InPaBr6 (C2/m) / r2SCAN+rVV10 / nearest neighbours (Pa–Br): 2.70 Å / nearest neighbours (In–Br): 3.19 Å
YPd8In2 (C2/m, no. 12) / r2SCAN / nearest neighbours (Pd–In): 2.69 Å / nearest neighbours (Pd–Pd): 2.73 Å / nearest neighbours (Y–Pd): 2.82 Å
Ag3Sn (Imm2, no. 44) / r2SCAN / nearest neighbours (Ag–Sn): 2.91 Å / nearest neighbours (Ag–Ag): 2.93 Å
CsRbUO4 (I4mm, no. 107) / r2SCAN / nearest neighbours (U–O): 1.93 Å / nearest neighbours (Cs–O): 3.03 Å / nearest neighbours (Rb–O): 3.05 Å
RbNiVS3 (P21/m, no. 11) / r2SCAN / nearest neighbours (Ni–S): 2.20 Å / nearest neighbours (V–S): 2.38 Å / nearest neighbours (Rb–S): 3.25 Å
K2HgPaI6 (R3, no. 146) / r2SCAN+rVV10 / nearest neighbours (Pa–I): 3.03 Å / nearest neighbours (K–I): 3.44 Å / nearest neighbours (K–Hg): 3.73 Å
Y4Al (I4/m) / r2SCAN / nearest neighbours (Y–Al): 3.12 Å
ordered SrSnAs0.5P0.5 (P4mm, no. 99) / r2SCAN+rVV10 / nearest neighbours (Sn–P): 2.46 Å / nearest neighbours (Sn–As): 2.54 Å / nearest neighbours (Sr–P): 3.07 Å / nearest neighbours (Sr–As): 3.09 Å